surface reaction ZrI₄* + SiI₃* → ZrI₃* + SiI₄* on an Si-terminated (021) slab of ZrSi₂ (axes c < a < b) | RPBE//rev-vdW-DF2 (remark: a lower path, on which other bonds change too, may exist; the barrier may be far too high, as the top wasn't joined to the reactant; no saddle, as the path falls straight to the products; further bonds break past the saddle) | ΔE_max of the proposed path vs. separately adsorbed reactants 0.76 eV
the aqueous cleavage of the Si-N bond of SiF3-NHSiH3 (a cluster model of silicon nitride) by water, 4 further explicit waters, in pure water, associative path | ωB97M-V/C-PCM//B3LYP-D4 (remark: this method missed its lab check; rough, as its top isn't a saddle; ωB97M-V's Si-N barriers are far below those from measured etch rates) | Gibbs free energy barrier at 25 °C (largest rise from the reactants or any preceding minimum) 31.0 kJ/mol | log10 of the pseudo-first-order Eyring rate constant per bond in s⁻¹ at 25 °C in pure water 7.4
fluorinated monoclinic HfO2(001), with 7.6 bridging F per nm², O atom (bonded to H and C; donating an H bond to O) of intact adsorbed acetic acid, coverage 0.95 per nm² | r²SCAN ΔSCF on r²SCAN+rVV10 geometries (remark: not checked against measurements; one of several forms of this termination; the surface is metastable, as it has a lower form) | ΔEB(O 1s) referenced to gas-phase AcOH (O bonded to H and C) -0.86 eV | initial-state contribution to the O 1s XPS shift relative to O bonded to H and C in the isolated AcOH molecule 0.82 eV | final-state term of the O 1s core-level binding energy shift relative to the free AcOH molecule, O bonded to H and C -1.68 eV
non-crystalline In–Ga–Zn oxide with [In]:[Ga]:[Zn] = 5:1:6, Zn atom (bonded to 4 O; 2.72 Å from the defect) at interstitial H (charge -1; as H on metal; nearest metals Zn at 1.6 Å, In at 2.6 Å, Zn at 2.7 Å, Ga at 3.1 Å and Zn at 3.1 Å) | r2SCAN (remark: not checked against measurements; a learned potential made the glass; usually not the lowest form at this charge; includes a lasting rearrangement of the glass; without the cell's charged background, about 0.2 eV higher per unit of positive charge; with the core hole its sign may differ) | initial-state zinc 1s core-electron binding energy minus its mean value in the film without defects -0.03 eV | initial-state Zn 1s core-level binding energy shift relative to the same atom in the defect-free structure 0.03 eV
ordered Hf₀.₅Zr₀.₅O₂ (Pc), oxygen divacancy (V_O–V_O), first O site with 2 Hf and 1 Zr neighbours (average 2.11 Å), second O site with 2 Hf and 2 Zr neighbours (average 2.19 Å), total moment 1 μB in the +3 charge state and 0 μB in the +2 state, +3 state in a metastable structure | r²SCAN + one-dimensional multiphonon theory with HSE06 coupling (remark: one charge is never the lowest (negative U); the pair isn't bound at some charges; other routes probably dominate; such values missed their lab check badly, and real capture can be far faster) | electron capture cross-section σn at 300 K via direct multiphonon emission, defect charge q = +3 before capture 1.2e-15 cm²
β-Ga₂O₃ (C2/m), Hf substitutional on Ga paired with a Mg substitutional on Ga (Hf_Ga–Mg_Ga), most stable geometry for each charge state | DD-r²SCAN (remark: the supercell may bias an open shell's anisotropy; not checked against measurements) | slope of defect formation energy vs. (001) biaxial tensile strain, charge state +1, Fermi level at VBM -191 meV/% | formation energy change per unit tensile strain under [100] uniaxial stress, q = +1, EF at the valence band maximum -44 meV/%
a bilayer of WSSe (S-W-Se from the bottom) on WSSe (Se-W-S from the bottom) in AbA BcB stacking, at -4% biaxial strain, sites lettered from the bottom, anions in capitals | optB86b-vdW (remark: not checked against measurements) | VBM energy with the top-side vacuum level set to zero -5.037 eV | E_CBM − E_vac (top side) -3.715 eV
MgZn3Se4 (P-43m), Ga on Zn's site, an ordered alloy | DD-RSH-CAM (remark: a lower state may be missing; a further charge may be stable; this method missed its lab check) | upper limit of the stable charge-state range 1 e | lowest stable defect charge state -1 e